With r²SCAN, we obtain for tetragonal Pt2NiGe in I4/mcm a solar absorptance of a flat surface of 39 %, a plasmonic quality factor −ε1/ε2 at 633 nm of 0.00, a reflectance at 633 nm of 64 % and a luminous transmittance in daylight (10 nm film) of 10 %.